DFT results

1. AlN, N monovacancy neighboring Ge at the Al position (V_N–Ge_Al), charge -3, spin 1/2, about Cs symmetry, nucleus: Ge with 3 Al at 2.34 to 2.37 Å, part of the defect and with the most spin: HSE06 hybrid DFT ⁷³Ge NQCC (eQV_zz/h) -106 MHz, quadrupolar asymmetry parameter ηQ 0.12, atomic spin population (Voronoi partitioning) 0.386 electrons, s-orbital spin population in the atom's PAW sphere 0.110 electrons, p contribution to the site's PAW-sphere spin magnetisation 0.166 electrons, d-projected spin magnetization within the atom's PAW sphere 0.003 electrons
2. rutile GeO2 (space group P42/mnm), Mn at the Ge position (Mn_Ge), charge 0, spin 3/2, about D2h symmetry, nucleus: Ge with 6 O at 1.87 to 1.91 Å, 3.43 Å from the atom with the most spin, mean of 4 alike: r2SCAN on HSE06 geometries ⁷³Ge NQCC (eQV_zz/h) 16.5 MHz, atomic spin population (Voronoi partitioning) 0.002 electrons